Calculated properties

Hf2TiSnO8 (space group Immm), neutral antisite titanium on the hafnium sublattice, 24-atom cell, from the pure elements
functional: SevenNet-l3i5 (machine-learned potential)
formation energy: 1.74 eV

ordered In0.75Ga0.25P0.25As0.75 (space group Pmm2), neutral antisite arsenic on the gallium sublattice, 32-atom cell, from the pure elements
functional: PBE
remark: doubtful: it includes the strain energy of another functional's geometry
formation energy: 1.97 eV